Simulation summary

LaNb2Ir2 (I4/mmm); r2SCAN meta-GGA; colour CIELAB (L*) 77; colour CIELAB (a*) -1; colour CIELAB (b*) 3; colour CIELAB (C*) 4
monoclinic ZrRh2 (C2/m); r2SCAN meta-GGA; colour CIELAB (L*) 78; colour CIELAB (a*) 1; colour CIELAB (b*) -1; colour CIELAB (C*) 1
tetragonal HfRh4 (I4/m); r2SCAN meta-GGA; colour CIELAB (L*) 87; colour CIELAB (a*) 1; colour CIELAB (b*) 0.00; colour CIELAB (C*) 1
monoclinic Sr3Ag4Sn2 (C2/m); r2SCAN meta-GGA; colour CIELAB (L*) 80; colour CIELAB (a*) -2; colour CIELAB (b*) 6; colour CIELAB (C*) 6
hexagonal Zr6PdAs2 (P-62m); r2SCAN meta-GGA; colour CIELAB (L*) 79; colour CIELAB (a*) -1; colour CIELAB (b*) 5; colour CIELAB (C*) 5
CaYbAsCl (R3m); r2SCAN+rVV10; colour CIELAB (L*) 55; colour CIELAB (a*) -3; colour CIELAB (b*) -3; colour CIELAB (C*) 4
Ta2FeGa3 (P63/mmc); r2SCAN meta-GGA; colour CIELAB (L*) 75; colour CIELAB (a*) 1; colour CIELAB (b*) 0.00; colour CIELAB (C*) 1
tetragonal Mg2TiRh3 (P4/mmm); r2SCAN meta-GGA; colour CIELAB (L*) 75; colour CIELAB (a*) 2; colour CIELAB (b*) 0.00; colour CIELAB (C*) 2